First-principles data

crystal & symmetry & functional & remark & ΔE$_f$ [eV per atom] & measured \\
\hline
orthorhombic CoLiCl$_3$ & Cmc2$_1$, orthorhombic & r²SCAN+D3(BJ) & - & -1.46 & - \\
tetragonal bismuth oxytelluride & I4/mmm, tetragonal & SevenNet-0 (machine-learned potential) & - & -0.95 & - \\
Ni7Pt2 & P-31m & DFT (LDA) & doubtful: it includes the strain energy of another functional's geometry & 0.03 & - \\
monoclinic Pt$_3$Si$_4$ & C2/m, monoclinic & DFT-r2SCAN & - & -0.54 & - \\
cubic Cs$_2$SiH$_6$ & Fm$\bar{3}$m, cubic & GAM & - & -0.13 & - \\
tetragonal AgY$_5$Se$_8$ & I$\bar{4}$, tetragonal & PET-MAD-S 1.6 (machine-learned potential) & - & -1.94 & - \\
PtAg4In & P-6m2 & MACE-MPA-0 (machine-learned potential) & - & 0.03 & - \\
monoclinic Cr$_2$SrO$_5$ & P2$_1$/m, monoclinic & DFT-PBEsol & - & -2.20 & - \\
orthorhombic K$_3$SbO$_4$ & Imm2, orthorhombic & PBEsol+D3 & doubtful: it includes the strain energy of another functional's geometry & -1.55 & - \\
GaGdO3 & Cmcm & SevenNet-0 (machine-learned potential) & - & -2.62 & - \\
Cu8Si & I4/mmm & MS-B86bl & doubtful: it includes the strain energy of another functional's geometry & -0.04 & - \\
orthorhombic BiLu$_5$Se$_4$ & Immm, orthorhombic & PET-OMat-S (machine-learned potential) & - & -1.38 & - \\
cubic trilithium phosphate & P$\bar{4}$3m, cubic & MACE-MPA-0 (machine-learned potential) & - & -2.49 & Li3PO4 (phase not stated): formation enthalpy -2095.8 kJ/mol (298.15 K) \\
trigonal Al$_2$YInN$_4$ & P3m1, trigonal & DFT (LDA) & doubtful: it includes the strain energy of another functional's geometry & -1.21 & - \\
orthorhombic BiCa$_2$I & Imma, orthorhombic & DFT-PBEsol & - & -1.21 & - \\
MnFe2MgN & P4/mmm & SOGGA & - & -0.20 & - \\